Calculated properties

| formula | case | functional | remark | increase in resistance-area product over the clean boundary [fΩ m²] | RA product [fΩ m²] | electron reflection coefficient R (mean) [%] | Landauer conductance divided by cross-sectional area [×10¹⁵ S/m²] |
|---|---|---|---|---|---|---|---|
| H solute at the bcc Mo Σ17(530)[001] STGB | at interstitial sites, 1.15 atoms nm⁻² of solute | PBEsol + Landauer transport | the same calculation in r2SCAN missed its lab check on pure metals' clean boundaries; may not be converged | -0.020 | 0.791 | 49.4 | 0.6248 |